N2O(a) → N2(a) + O(a) on the Rh(111) facet by non-spin-polarized r2SCAN+rVV10//rev-vdW-DF2 (remark: the same calculation in rev-vdW-DF2 missed its lab check; these minima needn't be the lowest) -> forward energy barrier measured from the nearest reactant-side minimum along the reaction path 0.105 eV, barrier of the reverse reaction from the nearest minimum on the product side of the transition state 2.964 eV
CH3CHCHCH2(a) → CH2CHCHCH2(a) + H(a) on the Ir(111) facet by non-spin-polarized r2SCAN+rVV10//rev-vdW-DF2 (remark: the same calculation in rev-vdW-DF2 missed its lab check; these minima needn't be the lowest) -> forward energy barrier measured from the nearest reactant-side minimum along the reaction path 0.345 eV, barrier of the reverse reaction from the nearest minimum on the product side of the transition state 0.591 eV
breakdown of CHCHCC already adsorbed on molybdenum (111) into C2H2* and C2* by non-spin-polarized r2SCAN+rVV10//rev-vdW-DF2 (remark: the same calculation in rev-vdW-DF2 missed its lab check; these minima needn't be the lowest) -> forward energy barrier measured from the nearest reactant-side minimum along the reaction path 0.554 eV, barrier of the reverse reaction from the nearest minimum on the product side of the transition state 0.815 eV
the reaction CHCNC* → CHC* + CN* on Ru(10-15) by non-spin-polarized r2SCAN+rVV10//rev-vdW-DF2 (remark: the same calculation in rev-vdW-DF2 missed its lab check; these minima needn't be the lowest) -> forward energy barrier measured from the nearest reactant-side minimum along the reaction path 0.536 eV, barrier of the reverse reaction from the nearest minimum on the product side of the transition state 1.417 eV
cleavage of adsorbed RhCl2 into adsorbed RhCl and Cl on RhAl(110) by non-spin-polarized r2SCAN+rVV10//rev-vdW-DF2 in VASP (remark: the same calculation in rev-vdW-DF2 missed its lab check; these minima needn't be the lowest) -> forward energy barrier measured from the nearest reactant-side minimum along the reaction path 0.354 eV, barrier of the reverse reaction from the nearest minimum on the product side of the transition state 0.067 eV
reaction Si3H8* + F* → SiH3SiH2SiH2* + HF* on CsCl-type RuSi(110) by non-spin-polarized r2SCAN+rVV10//rev-vdW-DF2 in VASP (remark: the same calculation in rev-vdW-DF2 missed its lab check; these minima needn't be the lowest) -> forward energy barrier measured from the nearest reactant-side minimum along the reaction path 1.650 eV, barrier of the reverse reaction from the nearest minimum on the product side of the transition state 0.404 eV